Calculated properties

| crystal | symmetry | case | functional | remark | total magnetic moment per cell [μ_B] | largest single-site spin moment (m_max) [μ_B] |
|---|---|---|---|---|---|---|
| LiC | Immm, #71 | neutral Li monovacancy, 32-site supercell | r2SCAN | - | 1 | 0.091 |
| In3GaSe3S | P3m1 | C substituting for Ga, 1 in 4 | PBE+D3(BJ) | doubtful: the moment doesn't fit the electron count, so bands are partly filled on this k-mesh | 0.556 | 0.045 |